Q: What does DFT-r2SCAN give for CaRh4Sn6 (space group I-42m)?
A: The principal component of the electric field gradient at the calcium site is 3.48 ×10²¹ V/m², the quadrupole asymmetry parameter for calcium is 0.00, the magnitude of the Ca quadrupole coupling constant is 3.44 MHz, the highest Ca NQR frequency is 0.737 MHz, the principal component of the electric field gradient at the rhodium site is -4.80 ×10²¹ V/m² and the quadrupole asymmetry parameter for rhodium is 0.46.

Q: What does r²SCAN+U+rVV10 give for KDyVCl6 (space group P-31c)?
A: The principal component of the electric field gradient at the potassium site is -0.63 ×10²¹ V/m², the quadrupole asymmetry parameter for potassium is 0.00, the magnitude of the K quadrupole coupling constant is 0.916 MHz, the highest K NQR frequency is 0.458 MHz, the principal component of the electric field gradient at the vanadium site is -0.159 ×10²¹ V/m² and the quadrupole asymmetry parameter for vanadium is 0.00.